Within HSE06, Y₆BiSe₅ (C2/m, No. 12) (remark: doubtful: it includes the strain energy of another functional's geometry) is found to have a formation energy of -1.82 eV per atom.
Within r²SCAN, Nb replacing Pt in PtCu₃ (Pm3̄m, No. 221) (1/8 substitution) is found to have a substitution energy of 1.53 eV.
Within HSE06, Cd replacing Al in Pt₂CuAl (P4/mmm, No. 123) (1/8 substitution) is found to have a density of states within about 0.4 eV of the Fermi level of 0.179 states/eV per atom.
A neutral Ni vacancy (next to 8 Ni and 4 Sn) in Ni₆InSn (P4/mmm, No. 123) (calculated in a cell of 32 atoms) was studied in r²SCAN, where its density of states within about 0.4 eV of the Fermi level equals 0.769 states/eV per atom, its spin polarisation near the Fermi level equals -35.80 % and its largest spin moment on one atom equals 0.299 μB.
A neutral Sr vacancy (4-fold site) in Sr₅Ag₂In (Fmmm, No. 69) (calculated in a cell of 32 atoms) was studied in HISS, where its density of states within about 0.4 eV of the Fermi level equals 0.587 states/eV per atom.
A two-dimensional crystal of ordered In₀.₅Ga₀.₅S₀.₅Te₀.₅ was studied in r²SCAN, where its lattice constant a equals 3.968 Å and its height between the outermost atoms equals 5.082 Å.
LaPt4CuGa2 (R-3m) was studied in r²SCAN, where its density of states within about 0.4 eV of the Fermi level equals 0.397 states/eV per atom.
Zr substituting for Hf in HfFe5 (F-43m) (1 in 4) was studied in HSE06, where its density of states within about 0.4 eV of the Fermi level equals 0.233 states/eV per atom, its spin polarisation near the Fermi level equals 25.42 %, its net spin moment of the cell equals 48.58 μB and its largest spin moment on one atom equals 3.134 μB.
Within GGA-PBEsol, a (1 0 0)-oriented Rb₂CuAuCl₆ surface (I4/mmm, No. 139) (thickness t = 3.5 Å) is found to have an ionization energy of 5.34 eV.
Within GGA-PBEsol, Ga replacing B (8-fold site) in Mn₃AlB₄ (Pmmm, No. 47) (1/16 substitution) is found to have a lattice constant a of 2.812 Å, a lattice constant b of 2.992 Å, a lattice constant c of 8.172 Å, a mean distance from the doped site to its 2 nearest neighbours of 1.969 Å and a change in volume per atom of 4.152 %.
Ti₃Pd₄Sb₄ (I4̄2m, No. 121) was studied in GGA-PBEsol, where its hole mass (harmonic mean over directions) equals 0.801 m_e.
Within GGA-PBEsol, a neutral Mo vacancy in Ta₂Mo (P3̄m1, No. 164) (Ta-rich limit, 36-atom supercell) is found to have a formation energy of 3.36 eV.
Sr replacing Ba in BaNb₄O₆ (P4/mmm, No. 123) (1/4 substitution) was studied in r²SCAN, where its substitution energy equals 0.29 eV.
Within MS1, PrAgPb (P6₃mc, No. 186) (remark: not the ground state) is found to have a magnetic moment of 0.77 μB per atom.
Neutral O in an interstitial position in V₂W₃N₅ (Cm, No. 8) (30-atom supercell, referenced to the pure elements) was studied in r²SCAN (remark: doubtful), where its formation energy equals 4.91 eV.
a (112̄0)-oriented MgCu₂Se₂ surface (R3̄m, No. 166) (thickness t = 7.8 Å) was studied in PBEsol+D3, where its ionization energy equals 4.83 eV.
In4NP2As (Cm) was studied in r²SCAN, where its shortest distance between two atoms equals 2.179 Å.
Within r2SCAN+D3(BJ), Ta replacing Nb (site 1 of 3) in ordered NbS₀.₅Se₁.₅ (P6̄m2, No. 187) (1/12 substitution) is found to have a density of states within about 0.4 eV of the Fermi level of 0.704 states/eV per atom.
In the lab, bulk Nb0.875Ti0.125 (alloy, Im-3m) shows a band gap of 0 eV (a metal, no gap). a (1 0 0)-oriented TiNb₇ surface (I4/mmm, No. 139) (thickness t = 6.9 Å) was studied in HSE06, where its theoretical band gap equals 0.00 eV.
Within r²SCAN, Sn replacing Mg in Mg₃La₄ (Cmmm, No. 65) (1/12 substitution) is found to have a density of states within about 0.4 eV of the Fermi level of 1.267 states/eV per atom.
Within r²SCAN, a neutral Al vacancy in YAu₂Al₂ (I4/mmm, No. 139) (calculated in a cell of 25 atoms) is found to have a density of states within about 0.4 eV of the Fermi level of 0.472 states/eV per atom.
Within GGA-PBEsol, a (1 0 0)-oriented IrAlO₄ surface (Cmmm, No. 65) (thickness t = 12.4 Å) is found to have a density of states within about 0.2 eV of the Fermi level of 0.483 states/eV per atom.
a (112̄0)-oriented Zr₄GeC₂S surface (P6̄m2, No. 187) (thickness t = 6.7 Å) was studied in r2SCAN+D3(BJ), where its density of states within about 0.2 eV of the Fermi level equals 0.560 states/eV per atom.
Within HSE06, a (112̄0)-oriented Sn₃SeTe₂ surface (P3̄m1, No. 164) (thickness t = 4.4 Å) is found to have an electron affinity of 3.52 eV.